DFT results

formula  space group  functional  5d orbital population per Pt atom (occupied states)  Pt 5d-band center vs. E_F (occupied states) [eV]  3p orbital population per P atom (occupied states)  P 3p-band center vs. E_F (occupied states) [eV]
SrPtP2 (strontium platinum phosphide)  Cmcm  DFT-r2SCAN  8.9  -4.31  3.9  -4.42